Simulation summary

Task: estimate the r²SCAN+U result for ZnCoP2O7 (#14).
Answer: average self-force constant of Zn 156 N/m, average self-force constant of Co 157 N/m, average self-force constant of P 1008 N/m and average self-force constant of O 366 N/m

Task: estimate the r²SCAN result for Al2GeSe (I-42d).
Answer: average self-force constant of Al 137 N/m, average self-force constant of Ge 182 N/m and average self-force constant of Se 116 N/m

Q: What does r²SCAN give for LiNbO2 (#160)?
A: The average self-force constant of Li is 49 N/m, the average self-force constant of Nb is 555 N/m and the average self-force constant of O is 214 N/m.

Q: What does r²SCAN+rVV10 give for Hg3CdTe4 (P-43m)?
A: The average self-force constant of Hg is 61 N/m, the average self-force constant of Cd is 75 N/m and the average self-force constant of Te is 103 N/m.

Task: estimate the r²SCAN result for TbPt2Si2 (#139).
Answer: average self-force constant of Tb 94 N/m, average self-force constant of Pt 112 N/m and average self-force constant of Si 171 N/m

Task: estimate the r²SCAN result for CaTaAsO6 (P-31c).
Answer: average self-force constant of Ca 103 N/m, average self-force constant of Ta 523 N/m, average self-force constant of As 546 N/m and average self-force constant of O 247 N/m

Task: estimate the r²SCAN result for Sr(OH)Br (#12).
Answer: average self-force constant of Sr 106 N/m, average self-force constant of O 344 N/m, average self-force constant of H 280 N/m and average self-force constant of Br 39 N/m

Task: estimate the r²SCAN result for tetragonal MnCuAs.
Answer: average self-force constant of Mn 71 N/m, average self-force constant of Cu 63 N/m and average self-force constant of As 129 N/m